{"formula": "amorphous InGaZnO4 (cooled at 270 K/ps)", "case": "O atom (bonded to 3 In and 1 Zn; 2.89 Å from the defect) at an O vacancy holding one H (charge +1; as H on metal; the missing O was bonded to 2 In and 2 Zn; nearest metals In at 1.9 Å, In at 2.4 Å, Zn at 2.8 Å, Zn at 2.8 Å and Zn at 3.0 Å)", "xc": "HSE06 on r2SCAN geometries", "remark": "such values missed their lab check; a learned potential made the glass", "quadrupole coupling C_Q of ¹⁷O [MHz]": -2.38}